Calculated properties

- orthorhombic C2FeN2Sr2 [Ibam]: r2SCAN theoretical band gap 0.9 eV
- tetragonal B4Co4NbY [P4/mmm]: r2SCAN interband ε2 (0.5 eV) 41, interband ε2 (0.75 eV) 35, interband ε2 (1 eV) 30, interband ε2 (1.25 eV) 23, interband ε2 (1.5 eV) 22, interband ε2 (2 eV) 19